First-principles data

monoclinic CdC₂N₂Se₂ [C2/c, monoclinic]
functional: GW (G0W0 from r2SCAN)
theoretical minimum direct band gap: 4.339 eV

rhombohedral Au₃RbSi [R3m, rhombohedral]
functional: DFT-PBEsol
remark: without LO-TO splitting
highest Γ-point phonon frequency: 312 cm^-1

monoclinic Cd₃BeS₂Te₂ [Cm, monoclinic]
functional: DFT (r2SCAN)
electron band mass: 0.15 m_0

tetragonal PtRh₂Ir [I-4m2, tetragonal]
functional: DFT-PBEsol
density of states N(E) averaged over approximately EF ± 0.2 eV: 1.281 states/eV per atom
⟨vF⟩: 4.245 10⁵ m/s
polycrystalline shear modulus in the Voigt-Reuss-Hill approximation: 170.8 GPa
modulus of elasticity (Hill average): 434.5 GPa
elastic tensor component C11: 495.9 GPa
elastic tensor component C12: 225.1 GPa

tetragonal AlInP₂ [P-4m2, tetragonal], -1.5% biaxial strain parallel to (100)
functional: DFT-PBEsol
remark: doubtful
static dielectric constant: 11.9

hexagonal W₂ZrC [P6₃/mmc, hexagonal]
functional: SCAN+rVV10
density of states N(E) averaged over approximately EF ± 0.2 eV: 0.703 states/eV per atom

RhCu2Al3 [P4/mmm]
functional: r2SCAN-L
mean atomic volume: 13.1 Å3/atom

trigonal Al₈YSr₃ [P3m1, trigonal]
functional: r2SCAN+SOC
density of states N(E) averaged over approximately EF ± 0.4 eV: 0.507 states/eV per atom

rhombohedral Mg₂BaP₂O₈ [R-3, rhombohedral]
functional: B3LYP
theoretical minimum direct band gap: 7.847 eV

alpha-tetraphosphorus pentasulfide
functional: optB86b-vdW
theoretical minimum direct band gap: 2.294 eV

hexagonal Zr₂CSb [P6₃/mmc, hexagonal]
functional: DFT-PBEsol
heat of formation: -0.89 eV/atom

monoclinic Ga₄Se₅S [Cm, monoclinic]
functional: rVV10
maximum phonon frequency at Γ (simulation cell): 328.3 cm^-1
E_mix (ref. Ga₂S₃ and Ga₂Se₃, both Cmc21): 3.890 meV/atom

tetragonal InBa₅ [P4/mmm, tetragonal]
functional: MACE-MPA-0 (machine-learned potential)
polycrystalline shear modulus in the Voigt-Reuss-Hill approximation: 6.88 GPa
modulus of elasticity (Hill average): 17.55 GPa
elastic tensor component C11: 23.94 GPa
elastic tensor component C12: 7.55 GPa
elastic tensor component C13: 10.09 GPa
elastic tensor component C33: 15.62 GPa

hexagonal Pd₅Ru [P-62m, hexagonal]
functional: WC
density of states N(E) averaged over approximately EF ± 0.2 eV: 1.923 states/eV per atom

rhombohedral Al₆GaP₄As₃ [R3m, rhombohedral]
functional: DFT (r2SCAN)
electron band mass: 0.33 m_0

rhombohedral SiGe₃ [R3m, rhombohedral], +3% biaxial strain parallel to (0001)
functional: DFT (LDA)
mean atomic volume: 22.9 Å3/atom